Computed values

Au2Pd3Mg in P-3m1, trigonal | PET-OMat-S (machine-learned potential) | stiffness matrix element C11 207.6 GPa | stiffness matrix element C12 107.4 GPa | stiffness matrix element C13 75.84 GPa | stiffness matrix element C33 247.9 GPa | stiffness matrix element C44 23.53 GPa
GaPdRuZr in F-43m, cubic | HSE (remark: doubtful: the cell is unstable against strain in DFT) | stiffness matrix element C11 126.9 GPa | stiffness matrix element C12 214.6 GPa | stiffness matrix element C44 76.75 GPa